Within r2SCAN+rVV10, the etch step (*Si)2(*SiH)SiF + HF(g) → (*Si)2SiF2 + *SiH2 (HF breaking the Si-Si dimer bond; doped with As; As in place of a subsurface Si, two bonds from the site) on silicon (100) surface in the 2×1 reconstruction with one hydrogen atom at each end of every dimer (1.18 nm² supercell) (remark: a state is metallic, and so sensitive to the k-mesh; for very heavy doping, and the dopant's effect is uncertain by about 0.1 eV) is found to have an outward dipole moment of the cell with the products adsorbed, relative to the unreacted surface of 0.01 e Å.